DFT results

- m-HfO2, complex formed by a S atom occupying an O lattice site and an In atom occupying a Hf lattice site: HSE06 (remark: a level of In_Hf–S_O may be missing) transition level above valence band (+3/+1) 1.83 eV, transition level below conduction band (+3/+1) 3.86 eV, transition level above valence band (+1/-1) 2.18 eV, transition level below conduction band (+1/-1) 3.51 eV
- Be2MgTe3 (#9), vacant Te site, Wyckoff site 4a, x = 0.36, y = 0.23, z = 0.63: r2SCAN+rVV10 with HSE06 band edges (remark: further charges may be stable) transition level above valence band (+2/+1) 1.22 eV, transition level below conduction band (+2/+1) 1.54 eV, transition level above valence band (+1/0) 1.35 eV, transition level below conduction band (+1/0) 1.41 eV, transition level above valence band (0/-1) 2.38 eV, transition level below conduction band (0/-1) 0.38 eV